Calculated properties

With r2SCAN+rVV10, we obtain for the reaction Br* + H* → HBr(g) (recombinative desorption) at two neighbouring rebonded atoms at a step's foot (Si-Br and Si-H) on rebonded SB-stepped Si(001)-2×1 surface (otherwise bare) (in-plane supercell area 4.73 nm²) (remark: not checked against measurements; a structure isn't fully relaxed; other bonds change too; the steps were kept buckled, though a level form with spins is lower in some methods) a net reaction energy to the desorbed, separated products of 3.20 eV.

Calculations on Zr_Al substitutional defect at the 180° DW on (11-20) in wz-AlN (armchair-type inversion boundary, defect charge +1, wall area per defect 107 Å²) with LDA on r2SCAN+rVV10 geometries (remark: not checked against measurements; uncorrected for its images' field, which can attract the wall) yield a binding energy between defect and domain wall, Eb > 0 for attraction of 0.065 eV and an abs(ΔE) between the two domains of 0.000 eV.

Calculations on the reaction SiHCl2* → SiHCl* + Cl* on Si-terminated ZrSi2(021) (axes c < a < b) with harmonic transition-state theory on rev-vdW-DF2 (remark: this method missed its lab check on barriers) yield a log₁₀ of the forward rate constant kf (s⁻¹) at 200 °C of 8.7, a log₁₀ of the forward rate constant kf (s⁻¹) at 300 °C of 9.3, a log₁₀ of the forward rate constant kf (s⁻¹) at 400 °C of 9.7 and a log₁₀(k_−1/s⁻¹), reverse step, per site with θ = 1 for each reacting adsorbate, T = 300 °C of 3.9.

Calculations on the reaction Hf* + 4 F* + 4 Al(CH3)3(g) → Hf vacancy + Hf(CH3)4(g) + 4 AlF(CH3)2(g) at a top Hf atom (originally bonded to 6 F) on HfF4 in amorphous form (1.39 nm² slab cell) with HSE06-D3(BJ)//r2SCAN+rVV10 (remark: r2SCAN+rVV10 missed its lab check on which materials etch; one site of one small amorphous model) yield an overall reaction energy per atom removed of 3.91 eV.

With rev-vdW-DF2, we obtain for the reaction CH3NCH2* → CH2NCH2* + H* on Si-terminated NiSi2(111) (remark: not checked against measurements) a ΔrE for separately adsorbed species of 0.17 eV.

Calculations on Fe/1T-PtSe2 monolayer with one upper-face Se monovacancy (one Fe atom, no substrate) (TS for passing through the sheet) with r2SCAN+rVV10 (remark: an electronic state is unsure) yield an energy required to deform the sheet of 2.78 eV.

Calculations on the conversion of adsorbed AlI2 and adsorbed CuI into adsorbed AlI3 and adsorbed Cu on Al-terminated θ-CuAl2(001) with harmonic transition-state theory on rev-vdW-DF2 (remark: this method missed its lab check on barriers; the saddle is only one stage's, and another may be higher; DFT didn't follow the whole path) yield a 200 °C forward rate constant per site at unit coverages, log10(k/s⁻¹) of 6.7, a 300 °C forward rate constant per site at unit coverages, log10(k/s⁻¹) of 7.7 and a 400 °C forward rate constant per site at unit coverages, log10(k/s⁻¹) of 8.4.

Calculations on Cl replacing Ni at a (011) twin boundary in NiSi (MnP-type) (solute concentration per unit boundary area: 3.01 nm⁻²) with r2SCAN yield a nearest-neighbor Cl-Ni distance (shortest) of 2.20 Å, a nearest-neighbor Cl-Si distance (shortest) of 2.23 Å, a q_Bader(Cl solute) of -0.83 e and an additional expansion perpendicular to the boundary plane vs. the clean boundary of 0.49 Å.

With LAK on r2SCAN geometries, we obtain for an In atom (bonded to 6 O; to 5 O without the defect; 2.71 Å from the defect) at interstitial H (charge +1; as a hydroxyl; nearest metals Zn at 2.4 Å, Zn at 2.5 Å, In at 2.6 Å, Ga at 2.6 Å and In at 2.7 Å) in amorphous In-Ga-Zn-O (In:Ga:Zn = 1:3:2) (remark: such values missed their lab check, which had only other elements; a learned potential made the glass) a ¹¹⁵In NMR quadrupolar coupling parameter C_Q of -304 MHz.

With HSE06, we obtain for H_i defect in amorphous In-Ga oxide, cation ratio In:Ga = 2:1 (site-averaged value) (remark: a learned potential made the glass; not checked against measurements; leaves out levels buried in the valence band, so may be too shallow; some of its traps are shallow in r2SCAN, and may ionise in a larger cell) a filled Kohn-Sham defect level relative to the conduction band minimum (charge -1, as a hydroxyl beside two trapped electrons) of -0.80 eV.

Calculations on an oxygen vacancy defect (VO) in monoclinic hafnium oxide (charge -1, spin 1/2, on the O site with 4 Hf at a mean 2.20 Å, about C1 symmetry, nucleus: Hf with 6 O at 2.05 to 2.25 Å, 3.39 Å from the atom with the most spin) with HSE06 (remark: hardly checked against measurements for such a metal; the orbital term is left out, and may be large; the isotropic part lacks core polarization) yield an isotropic component of the ¹⁷⁷Hf hyperfine tensor of 49.2 MHz and a ¹⁷⁷Hf anisotropic hyperfine parameter b (A∥ = a + 2b) of 4.45 MHz.

With ωB97M-V//ωB97X-D3(BJ), we obtain for the reaction RuO2(OH)2⁺(g) → RuO(OH)2(g) + O⁺(g) (remark: not checked against measurements; a ground state's spin is unsure) a D(0 K) of 7.31 eV.

Calculations on one HCl molecule in densified a-SiO2 (at the bottleneck of one simulation cell, within a ring of 10 Si and 10 O, centered 2.08 Å from the nearest atom of the unperturbed glass, shortest contact H···O 1.97 Å) with r2SCAN on r2SCAN+rVV10 geometries (remark: not checked against measurements; the glass is a bond-switching model; for the intact gas, which may also react with the glass) yield a permeation energy barrier ΔE_perm (top of the easiest pathway through the glass, with the free gas as zero) of 1.96 eV and a diffusion barrier (highest point on the lowest-barrier path through the glass, relative to the lowest-energy site) of 2.10 eV.

With PBEsol, we obtain for Be2Nb3 (space group P4/mbm) (remark: not checked against measurements) a ρ₀λ product along a (constant mean free path approximation) of 10.7 ×10⁻¹⁶ Ω m², a ρ₀λ product along c (constant mean free path approximation) of 7.31 ×10⁻¹⁶ Ω m² and a (ρ₀λ)_avg, average over transport directions, constant mean free path of 9.27 ×10⁻¹⁶ Ω m².

With HISS, we obtain for Ga on N's site in wurtzite GaN (space group P63mc) (net spin 2 μB at charge +2 and 3 μB at charge +1) (remark: such values missed their lab check) a vertical emission energy for radiative capture of an electron by the defect in charge state +2 of 1.67 eV, an E_opt (vertical), electron photoionization to the conduction band from charge +1 of 3.31 eV, a vertical photoluminescence energy for hole capture at charge +1 of 0.75 eV and a vertical photoionization energy for hole emission from charge state +2 of 2.39 eV.

With HSE06, we obtain for an O vacancy near the interface of SiO2 on Si0.75Ge0.25(110) strained to Si (0.6 Å into the amorphous SiO2 from interface 2, at a site bonded to 2 Si) (remark: one site in one model; one charge is only metastable; not converged with the cell's size; this method missed its lab check) an optical (vertical) defect level for charge +2 → +1, referenced to the valence band edge of Si0.75Ge0.25 of 0.03 eV, a Franck-Condon relaxation energy in charge state +1 after the vertical transition from +2 of 0.25 eV and a configuration coordinate displacement ΔQ for the +2/+1 transition of 2.4 amu^½ Å.

Calculations on a surface O atom (bonded to Ga and In, and to In of the adsorbate; 0.2 Å below the adsorbate-free surface's top heavy atom) beside intact adsorbed InCl3 on bare a-InGaZnO4 surface (at a coverage of 0.86/nm²) with r2SCAN on r2SCAN+rVV10 geometries (remark: one small patch, and a learned potential made the glass) yield a ground-state partial charge on O from Bader analysis of -1.24 e and a QTAIM charge of O in the presence of the core hole, including the hole's charge of -0.77 e.

With r2SCAN+rVV10, we obtain for rock salt Al0.67Sc0.33N with P on 8.33% of the anion sites (stress-free, one quasi-random Al32Sc16P4N44 cell) (remark: this method missed its lab check) an energy referenced to the wurtzite polymorph of 218.5 meV per formula unit.

Calculations on the •C≡Si3 defect near the Al2O3/4H-SiC(0001) interface (0.9 Å into the 4H-SiC from interface 2, the C face, (000-1), of 4H-SiC against Al2O3, total charge 0, reaction: C• + H2 → C-H + H) with r2SCAN (remark: one path at one site in one model; the released atom ends up bonded, not free; the products have a lower arrangement; the same calculation in HSE06 missed its lab check) yield an energy of the reaction-path end point relative to the neutral dangling bond and H2 at infinite separation of 0.61 eV.

With harmonic transition-state theory on r2SCAN+rVV10//rev-vdW-DF2, we obtain for Cl–H bond scission of HCl* to Cl* + H* over the Al/Co termination of CoAl(110) (remark: the same calculation in rev-vdW-DF2 missed its lab check on barriers; the saddle is mainly another motion than the bond's breaking; the slab's lower magnetic state isn't used) a log₁₀ of the forward rate constant kf (s⁻¹) at 200 °C of 12.9, a log₁₀ of the forward rate constant kf (s⁻¹) at 300 °C of 12.7, a log₁₀ of the forward rate constant kf (s⁻¹) at 400 °C of 12.6, a log₁₀(k_−1/s⁻¹), reverse step, per site with θ = 1 for each reacting adsorbate, T = 300 °C of -6.1 and a log₁₀ of the surface reaction probability per collision from the gas phase at 300 °C of 0.0.

With RPBE on r2SCAN geometries, we obtain for the recoil ejection of Si from the surface of rearranged NH2/NH-functionalized a-Si3N4 surface (Si sitting 3.29 Å below the top atom, 4-fold coordinated to substrate N, kicked straight out along the normal, lateral cell area 1.16 nm², 0 K) (remark: not checked against measurements; a learned potential made the glass) an unrelaxed removal energy of neutral Si (all atoms fixed) of 13.73 eV.

With HSE06, we obtain for a near-interface O vacancy in a-Al2O3/β-Ga2O3(-201) (layer: amorphous Al2O3, distance from interface 2: 0.7 Å, bonded atoms: 2 Al + 2 Ga) (remark: one site in one model) a total spin magnetic moment (q = +2) of 0.00 Bohr magnetons and a d(Ga–Ga), shortest across the vacancy in the +2 charge state of 3.19 Å.

With ωB97M-V/SMD//B3LYP-D4, we obtain for B–O bond rupture in the monoanion [BF(OH)2-OH]⁻ on reaction with HF in aqueous medium (1 M etchant, +3 explicit H2O, dissociative route) (remark: this method missed its lab check) an electronic energy ΔE of the prereaction complex referenced to the free reactants of -44.5 kJ/mol, an electronic energy of the first transition state relative to the separated reactants (B-O breaks) of -33.7 kJ/mol, an electronic energy of the intermediate relative to the separated reactants (with the bond broken and nothing in its place) of -49.4 kJ/mol, a second-transition-state electronic energy ΔE measured from the isolated reactants (B–F bond making) of -26.9 kJ/mol and an electronic energy ΔE of the product complex referenced to the free reactants of -79.1 kJ/mol.

Calculations on oxygen interstitial defect in amorphous In-Ga-Zn oxide of metal composition In:Ga:Zn = 3:1:1 (site where it relaxes to a peroxide ion in the 0 charge state, with one O coordinated to In at 2.19 and 2.25 Å and the other to Zn at 2.05 Å and In at 2.23 Å) with r2SCAN (remark: a learned potential made the glass; not checked against measurements, and a related check on crystals missed; the RPA puts such levels lower in energy; one site in one model; includes a lasting rearrangement of the glass) yield a charge-state transition level (0/2-) under the CBM of 0.53 eV.

Calculations on the F-loss channel forming WF3Cl⁻ in DEA to gaseous WF4Cl with ωB97M-V//ωB97X-D3(BJ) (remark: not checked against measurements) yield a thermochemical threshold Eth(0 K) of 2.40 eV.

Calculations on wz-GaN with a cation-site La concentration of 33.3% ((0001) epitaxial film, -1% biaxial strain, alloy modeled by one Ga32La16N48 SQS) with r2SCAN (remark: not checked against measurements) yield a cell parameter a of 3.410 Å and a lattice parameter c of 5.583 Å.

With harmonic transition-state theory on RPBE//rev-vdW-DF2, we obtain for the reaction Ru(C6H6)(tmm)* → Ru(CH2C(CH)CH2)(C6H6)* + H* on Ru(0001) (tmm: trimethylenemethane) a log₁₀(k_−1/s⁻¹), reverse step, per site with θ = 1 for each reacting adsorbate, T = 300 °C of -8.4 and a log₁₀ of the surface reaction probability per collision from the gas phase at 300 °C of -8.1.

With HSE06, we obtain for B27 titanium monosilicide (r²SCAN geometry, b < c < a setting) an average Fermi velocity of 4.83 ×10⁵ m/s.

With r2SCAN on PBEsol geometries, we obtain for antisite disorder in Ni2Al3 (space group P-3m1) (long-range order parameter 0.90, where 1 is ordered and 0 random) an estimated relative weight of Al states in the Fermi-level PDOS of 14 % and an estimated relative weight of Ni states in the Fermi-level PDOS of 86 %.

With r2SCAN-D4//ωB97X-D3(BJ), we obtain for the gas-phase dissociative electron attachment e⁻ + Sb(OMe)3 → Sb(OMe)2⁻ + OCH3 (remark: not checked against measurements) a thermochemical threshold Eth(0 K) of 1.93 eV.

Calculations on the splitting of a free GaF3(CO) molecule into neutral GaF2(CO) and F fragments with B2GP-PLYP-D3(BJ)//ωB97X-D3(BJ) (remark: not checked against measurements) yield an energy required to break the bond at T = 0 K of 5.45 eV.

With r2SCAN-D4//ωB97X-D3(BJ), we obtain for the gas-phase dissociative electron attachment e⁻ + tBuCl → CH3CCl(CH2)CH3 + H⁻ (parent molecule: tert-butyl chloride) (remark: not checked against measurements) a thermochemical threshold Eth(0 K) of 3.38 eV.